Calculated properties

According to B3LYP-D4/C-PCM, the transition state in the aqueous cleavage of the Ge-O bond of Ge(GeH3)3-OH (a cluster model of germanium) by HCl (3 further explicit waters, etchant at 1 mol/L, its parts already together, direct path with no adduct; at this point: Ge-Cl forms, Ge-O breaks and 2 H transfers) has a Ge–O(leaving group) distance of 1.923 Å, an unsigned wavenumber of the imaginary mode of 531 cm⁻¹, a length of the forming Ge–Cl bond of 3.077 Å and an angle between the forming bond and the leaving-group bond of 170 deg.

According to B3LYP-D4/C-PCM, the second intermediate in the aqueous cleavage of the Ge-O bond of Ge(OH)3-OH by H3PO4 (3 further explicit waters, etchant at 1 mol/L, associative path; at this point: adduct) has a Ge–O(leaving group) distance of 2.123 Å.

At the B3LYP-D4/C-PCM level, the second transition state in the aqueous cleavage of the Ge-O bond of Ge(OH)3-OH by H2O2 (keeping its O-O bond) (3 further explicit waters, etchant at 1 mol/L, associative path; at this point: H transfer) shows a Ge–O(leaving group) distance of 1.917 Å and an unsigned wavenumber of the imaginary mode of 448 cm⁻¹.

At the B3LYP-D4/C-PCM level, the fourth transition state in the aqueous cleavage of the Ge-O bond of GeCl3-OGeH3 (a cluster model of GeO2) by F⁻ (3 further explicit waters, etchant at 1 mol/L, associative path; at this point: Ge-O breaks) shows a Ge–O(leaving group) distance of 2.830 Å and an unsigned wavenumber of the imaginary mode of 55 cm⁻¹.

At the B3LYP-D4/C-PCM level, the first transition state in the aqueous cleavage of the Ge-O bond of Ge(OH)3-OGeH3 (a cluster model of GeO2) by acid hydrolysis with H3O⁺ (3 further explicit waters, etchant at 1 mol/L, associative path; at this point: Ge-O forms and H transfer) shows a Ge–O(leaving group) distance of 1.854 Å, an unsigned wavenumber of the imaginary mode of 431 cm⁻¹, a length of the forming Ge–O bond of 2.247 Å and an angle between the forming bond and the leaving-group bond of 177 deg.

At the B3LYP-D4/C-PCM level, the second intermediate in the aqueous cleavage of the Ge-O bond of Ge(OH)3-OSiH3 (a cluster model of SiGe's oxide) by two HF (3 further explicit waters, etchant at 1 mol/L, its parts already together, associative path; at this point: adduct) shows a Ge–O(leaving group) distance of 1.782 Å, a Ge-F bond length (entering group) of 1.850 Å and an angle θ between the newly formed bond and the bond to the leaving group (LG) of 93 deg.

At the ωB97X-D3(BJ) level, gaseous Ge(O)H⁺ (singlet, rearranged, cation of: hydridooxogermanium) shows a Ge-O internuclear distance of 1.664 Å, a Ge-H internuclear distance of 2.629 Å and a H–Ge–O angle of 0 deg.

At the B3LYP-D4/C-PCM level, the first transition state encountered when aqueous F⁻ breaks the Ge-O bond of Ge(OH)$_{3}$-OGeH$_{3}$ (a cluster representing GeO$_{2}$) (3 further explicit waters, etchant at 1 mol/L, associative path; at this point: Ge-F forms) shows a Ge–O(leaving group) distance of 1.777 Å, an unsigned wavenumber of the imaginary mode of 109 cm⁻¹, a length of the forming Ge–F bond of 2.478 Å and an angle between the forming bond and the leaving-group bond of 80 deg.